When gaseous Sn(vinyl)4 (name: tetravinyltin) is calculated with G0W0@ωB97X-D3(BJ)//ωB97X-D3(BJ) (remark: not checked against measurements), the E_B of occupied level 2 (numbered from the HOMO, degenerate levels grouped) is 10.2 eV, the E_B of occupied level 3 (numbered from the HOMO, degenerate levels grouped) is 10.6 eV, the E_B of occupied level 4 (numbered from the HOMO, degenerate levels grouped) is 10.8 eV, the E_B of occupied level 5 (numbered from the HOMO, degenerate levels grouped) is 13.1 eV, the E_B of occupied level 6 (numbered from the HOMO, degenerate levels grouped) is 13.9 eV and the E_B of occupied level 7 (numbered from the HOMO, degenerate levels grouped) is 14.7 eV.

We ran G0W0@ωB97X-D3(BJ)//ωB97X-D3(BJ) on gaseous AlMe(PH3) (name: methyl(phosphine)aluminium) (remark: not checked against measurements) and found that its E_B of occupied level 2 (numbered from the HOMO, degenerate levels grouped) is 10.4 eV, its E_B of occupied level 3 (numbered from the HOMO, degenerate levels grouped) is 12.4 eV, its E_B of occupied level 4 (numbered from the HOMO, degenerate levels grouped) is 13.4 eV, its E_B of occupied level 5 (numbered from the HOMO, degenerate levels grouped) is 14.4 eV, its E_B of occupied level 6 (numbered from the HOMO, degenerate levels grouped) is 21.4 eV and its E_B of occupied level 7 (numbered from the HOMO, degenerate levels grouped) is 21.6 eV.

When gaseous InH2(NiPr2) (name: (diisopropylamido)dihydridoindium) is calculated with G0W0@ωB97X-D3(BJ)//ωB97X-D3(BJ) (remark: not checked against measurements), the E_B of occupied level 2 (numbered from the HOMO, degenerate levels grouped) is 10.2 eV, the E_B of occupied level 3 (numbered from the HOMO, degenerate levels grouped) is 10.5 eV, the E_B of occupied level 4 (numbered from the HOMO, degenerate levels grouped) is 11.7 eV, the E_B of occupied level 5 (numbered from the HOMO, degenerate levels grouped) is 12.0 eV, the E_B of occupied level 6 (numbered from the HOMO, degenerate levels grouped) is 12.5 eV and the E_B of occupied level 7 (numbered from the HOMO, degenerate levels grouped) is 12.7 eV.

We ran G0W0@ωB97X-D3(BJ)//ωB97X-D3(BJ) on gaseous In(allyl)3 (name: tris(allyl)indium) (remark: not checked against measurements) and found that its E_B of occupied level 2 (numbered from the HOMO, degenerate levels grouped) is 9.5 eV, its E_B of occupied level 3 (numbered from the HOMO, degenerate levels grouped) is 11.0 eV, its E_B of occupied level 4 (numbered from the HOMO, degenerate levels grouped) is 12.4 eV, its E_B of occupied level 5 (numbered from the HOMO, degenerate levels grouped) is 13.1 eV, its E_B of occupied level 6 (numbered from the HOMO, degenerate levels grouped) is 13.8 eV and its E_B of occupied level 7 (numbered from the HOMO, degenerate levels grouped) is 14.4 eV.

We ran G0W0@ωB97X-D3(BJ)//ωB97X-D3(BJ) on gaseous AlMe2(CF3) (name: dimethyl(trifluoromethyl)aluminium) (remark: not checked against measurements) and found that its E_B of occupied level 2 (numbered from the HOMO, degenerate levels grouped) is 11.1 eV, its E_B of occupied level 3 (numbered from the HOMO, degenerate levels grouped) is 13.7 eV, its E_B of occupied level 4 (numbered from the HOMO, degenerate levels grouped) is 14.4 eV, its E_B of occupied level 5 (numbered from the HOMO, degenerate levels grouped) is 14.4 eV, its E_B of occupied level 6 (numbered from the HOMO, degenerate levels grouped) is 14.4 eV and its E_B of occupied level 7 (numbered from the HOMO, degenerate levels grouped) is 14.5 eV.

We ran G0W0@ωB97X-D3(BJ)//ωB97X-D3(BJ) on gaseous ZnH(SH) (name: hydrido(sulfanyl)zinc) (remark: not checked against measurements) and found that its E_B of occupied level 2 (numbered from the HOMO, degenerate levels grouped) is 10.8 eV, its E_B of occupied level 3 (numbered from the HOMO, degenerate levels grouped) is 12.5 eV, its E_B of occupied level 4 (numbered from the HOMO, degenerate levels grouped) is 13.9 eV, its E_B of occupied level 5 (numbered from the HOMO, degenerate levels grouped) is 17.8 eV, its E_B of occupied level 6 (numbered from the HOMO, degenerate levels grouped) is 17.8 eV and its E_B of occupied level 7 (numbered from the HOMO, degenerate levels grouped) is 22.2 eV.

When gaseous GaCl2(iPr-amd) (name: dichloro(N,N'-diisopropylacetamidinato)gallium) is calculated with G0W0@ωB97X-D3(BJ)//ωB97X-D3(BJ) (remark: not checked against measurements), the E_B of occupied level 2 (numbered from the HOMO, degenerate levels grouped) is 10.8 eV, the E_B of occupied level 3 (numbered from the HOMO, degenerate levels grouped) is 10.8 eV, the E_B of occupied level 4 (numbered from the HOMO, degenerate levels grouped) is 11.0 eV, the E_B of occupied level 5 (numbered from the HOMO, degenerate levels grouped) is 11.6 eV, the E_B of occupied level 6 (numbered from the HOMO, degenerate levels grouped) is 11.9 eV and the E_B of occupied level 7 (numbered from the HOMO, degenerate levels grouped) is 12.4 eV.

When gaseous AlMe2(OSiH3) (name: dimethyl(siloxo)aluminium) is calculated with G0W0@ωB97X-D3(BJ)//ωB97X-D3(BJ) (remark: not checked against measurements), the E_B of occupied level 2 (numbered from the HOMO, degenerate levels grouped) is 11.5 eV, the E_B of occupied level 3 (numbered from the HOMO, degenerate levels grouped) is 12.2 eV, the E_B of occupied level 4 (numbered from the HOMO, degenerate levels grouped) is 13.4 eV, the E_B of occupied level 5 (numbered from the HOMO, degenerate levels grouped) is 13.5 eV, the E_B of occupied level 6 (numbered from the HOMO, degenerate levels grouped) is 14.1 eV and the E_B of occupied level 7 (numbered from the HOMO, degenerate levels grouped) is 14.1 eV.